DFT results

* LaMoO4 (space group C2/c): r2SCAN+U F_vib(50 K) 62 meV/atom, F_vib(100 K) 60 meV/atom, F_vib(200 K) 50 meV/atom, F_vib(298 K) 31 meV/atom, F_vib(600 K) -62 meV/atom, F_vib(1000 K) -241 meV/atom
* PbTi₂O₆ (space group C2/m): DFT (r2SCAN) F_vib(50 K) 67 meV/atom, F_vib(100 K) 66 meV/atom, F_vib(200 K) 57 meV/atom, F_vib(298 K) 41 meV/atom, F_vib(600 K) -45 meV/atom, F_vib(1000 K) -213 meV/atom
* LuCu2Si2 (space group I4/mmm): DFT (r2SCAN) F_vib(50 K) 40 meV/atom, F_vib(100 K) 37 meV/atom, F_vib(200 K) 21 meV/atom, F_vib(298 K) -5 meV/atom, F_vib(600 K) -125 meV/atom, F_vib(1000 K) -343 meV/atom
* Ba2Cu(PO4)2 (space group C2/m): DFT (r2SCAN) F_vib(50 K) 80 meV/atom, F_vib(100 K) 78 meV/atom, F_vib(200 K) 67 meV/atom, F_vib(298 K) 49 meV/atom, F_vib(600 K) -39 meV/atom, F_vib(1000 K) -209 meV/atom
* Ca2Pt2Ge (space group C2/c): DFT (r2SCAN) F_vib(50 K) 25 meV/atom, F_vib(100 K) 19 meV/atom, F_vib(200 K) -4 meV/atom, F_vib(298 K) -38 meV/atom, F_vib(600 K) -188 meV/atom, F_vib(1000 K) -446 meV/atom
* Rb₃PbCl₅ (space group Pnma): r2SCAN+rVV10 F_vib(50 K) 18 meV/atom, F_vib(100 K) 10 meV/atom, F_vib(200 K) -19 meV/atom, F_vib(298 K) -61 meV/atom, F_vib(600 K) -233 meV/atom, F_vib(1000 K) -521 meV/atom
* ordered CuGa₀.₅Al₀.₅Se₂ (space group I4̄): DFT (r2SCAN) F_vib(50 K) 31 meV/atom, F_vib(100 K) 27 meV/atom, F_vib(200 K) 7 meV/atom, F_vib(298 K) -24 meV/atom, F_vib(600 K) -162 meV/atom, F_vib(1000 K) -403 meV/atom
* AgRhF6 (space group P21/c): DFT (r2SCAN) F_vib(50 K) 51 meV/atom, F_vib(100 K) 48 meV/atom, F_vib(200 K) 33 meV/atom, F_vib(298 K) 10 meV/atom, F_vib(600 K) -100 meV/atom, F_vib(1000 K) -303 meV/atom
* CsZn₂(BO₃)Cl₂ (space group R32): DFT (r2SCAN) F_vib(50 K) 64 meV/atom, F_vib(100 K) 59 meV/atom, F_vib(200 K) 41 meV/atom, F_vib(298 K) 14 meV/atom, F_vib(600 K) -103 meV/atom, F_vib(1000 K) -313 meV/atom
* GeOSe (space group P2₁/c): r2SCAN+rVV10 F_vib(50 K) 51 meV/atom, F_vib(100 K) 47 meV/atom, F_vib(200 K) 30 meV/atom, F_vib(298 K) 4 meV/atom, F_vib(600 K) -115 meV/atom, F_vib(1000 K) -329 meV/atom
* Mg3CdTe4 (space group P-43m): r2SCAN+rVV10 F_vib(50 K) 26 meV/atom, F_vib(100 K) 19 meV/atom, F_vib(200 K) -7 meV/atom, F_vib(298 K) -43 meV/atom, F_vib(600 K) -198 meV/atom, F_vib(1000 K) -464 meV/atom
* UFe2Ge2 (space group I4/mmm): DFT (r2SCAN) F_vib(50 K) 29 meV/atom, F_vib(100 K) 24 meV/atom, F_vib(200 K) 2 meV/atom, F_vib(298 K) -31 meV/atom, F_vib(600 K) -174 meV/atom, F_vib(1000 K) -423 meV/atom
* BaMoSbO₆ (space group P312): r2SCAN+U F_vib(50 K) 65 meV/atom, F_vib(100 K) 63 meV/atom, F_vib(200 K) 52 meV/atom, F_vib(298 K) 33 meV/atom, F_vib(600 K) -60 meV/atom, F_vib(1000 K) -239 meV/atom
* SrAu₂ (space group Imma): DFT (r2SCAN) F_vib(50 K) 13 meV/atom, F_vib(100 K) 3 meV/atom, F_vib(200 K) -32 meV/atom, F_vib(298 K) -80 meV/atom, F_vib(600 K) -270 meV/atom, F_vib(1000 K) -582 meV/atom
* SrCrP₂O₇ (space group P2₁/c): r2SCAN+U F_vib(50 K) 89 meV/atom, F_vib(100 K) 87 meV/atom, F_vib(200 K) 79 meV/atom, F_vib(298 K) 64 meV/atom, F_vib(600 K) -14 meV/atom, F_vib(1000 K) -168 meV/atom
* La₂NiO₄ (space group P4₂/ncm): r2SCAN+U F_vib(50 K) 50 meV/atom, F_vib(100 K) 48 meV/atom, F_vib(200 K) 35 meV/atom, F_vib(298 K) 14 meV/atom, F_vib(600 K) -92 meV/atom, F_vib(1000 K) -289 meV/atom
* Ba5Ta4O15 (space group P-3m1): DFT (r2SCAN) F_vib(50 K) 57 meV/atom, F_vib(100 K) 55 meV/atom, F_vib(200 K) 42 meV/atom, F_vib(298 K) 21 meV/atom, F_vib(600 K) -81 meV/atom, F_vib(1000 K) -272 meV/atom
* KFe(CO)₃(CN)₃ (space group R3̄): r2SCAN+rVV10 F_vib(50 K) 104 meV/atom, F_vib(100 K) 101 meV/atom, F_vib(200 K) 87 meV/atom, F_vib(298 K) 66 meV/atom, F_vib(600 K) -30 meV/atom, F_vib(1000 K) -207 meV/atom
* Ni₃P (space group Cmcm): DFT (r2SCAN) F_vib(50 K) 44 meV/atom, F_vib(100 K) 42 meV/atom, F_vib(200 K) 30 meV/atom, F_vib(298 K) 8 meV/atom, F_vib(600 K) -101 meV/atom, F_vib(1000 K) -302 meV/atom
* Sr₂CoReO₆ (space group R3̄): r2SCAN+U F_vib(50 K) 54 meV/atom, F_vib(100 K) 52 meV/atom, F_vib(200 K) 39 meV/atom, F_vib(298 K) 18 meV/atom, F_vib(600 K) -85 meV/atom, F_vib(1000 K) -279 meV/atom
* Bi13O20 (space group I23): DFT (r2SCAN) F_vib(50 K) 45 meV/atom, F_vib(100 K) 41 meV/atom, F_vib(200 K) 23 meV/atom, F_vib(298 K) -3 meV/atom, F_vib(600 K) -125 meV/atom, F_vib(1000 K) -345 meV/atom
* BiSb₃Se₆ (space group P2₁/m): r2SCAN+rVV10 F_vib(50 K) 19 meV/atom, F_vib(100 K) 11 meV/atom, F_vib(200 K) -18 meV/atom, F_vib(298 K) -59 meV/atom, F_vib(600 K) -230 meV/atom, F_vib(1000 K) -515 meV/atom
* TeSO₄ (space group Cc): DFT (r2SCAN) F_vib(50 K) 72 meV/atom, F_vib(100 K) 69 meV/atom, F_vib(200 K) 57 meV/atom, F_vib(298 K) 38 meV/atom, F_vib(600 K) -55 meV/atom, F_vib(1000 K) -234 meV/atom
* ScAlIrO6 (space group P-31c): DFT (r2SCAN) F_vib(50 K) 77 meV/atom, F_vib(100 K) 76 meV/atom, F_vib(200 K) 70 meV/atom, F_vib(298 K) 57 meV/atom, F_vib(600 K) -15 meV/atom, F_vib(1000 K) -165 meV/atom
* L21 Co₂MnGe: DFT (r2SCAN) F_vib(50 K) 41 meV/atom, F_vib(100 K) 39 meV/atom, F_vib(200 K) 27 meV/atom, F_vib(298 K) 5 meV/atom, F_vib(600 K) -105 meV/atom, F_vib(1000 K) -309 meV/atom
* Cu₃PO₄ (space group P3̄m1): DFT (r2SCAN) F_vib(50 K) 67 meV/atom, F_vib(100 K) 63 meV/atom, F_vib(200 K) 48 meV/atom, F_vib(298 K) 24 meV/atom, F_vib(600 K) -83 meV/atom, F_vib(1000 K) -280 meV/atom
* K₂AlF₅·H₂O (space group Cmcm): DFT (r2SCAN) F_vib(50 K) 101 meV/atom, F_vib(100 K) 98 meV/atom, F_vib(200 K) 86 meV/atom, F_vib(298 K) 66 meV/atom, F_vib(600 K) -30 meV/atom, F_vib(1000 K) -208 meV/atom
* Cs3SbO3 (space group P213): r2SCAN+rVV10 F_vib(50 K) 34 meV/atom, F_vib(100 K) 28 meV/atom, F_vib(200 K) 2 meV/atom, F_vib(298 K) -33 meV/atom, F_vib(600 K) -183 meV/atom, F_vib(1000 K) -440 meV/atom
* CrPSe₄ (space group C2/m): r2SCAN+rVV10 F_vib(50 K) 36 meV/atom, F_vib(100 K) 32 meV/atom, F_vib(200 K) 13 meV/atom, F_vib(298 K) -16 meV/atom, F_vib(600 K) -147 meV/atom, F_vib(1000 K) -379 meV/atom
* K₄CaNp₃O₁₂ (space group Im3̄m): DFT (r2SCAN) F_vib(50 K) 49 meV/atom, F_vib(100 K) 46 meV/atom, F_vib(200 K) 32 meV/atom, F_vib(298 K) 9 meV/atom, F_vib(600 K) -101 meV/atom, F_vib(1000 K) -305 meV/atom
* CsBrF₄ (space group Immm): DFT (r2SCAN) F_vib(50 K) 36 meV/atom, F_vib(100 K) 30 meV/atom, F_vib(200 K) 7 meV/atom, F_vib(298 K) -26 meV/atom, F_vib(600 K) -168 meV/atom, F_vib(1000 K) -414 meV/atom
* Cs₂VO(P₂O₇) (space group Pnma): r2SCAN+U F_vib(50 K) 80 meV/atom, F_vib(100 K) 76 meV/atom, F_vib(200 K) 62 meV/atom, F_vib(298 K) 40 meV/atom, F_vib(600 K) -59 meV/atom, F_vib(1000 K) -243 meV/atom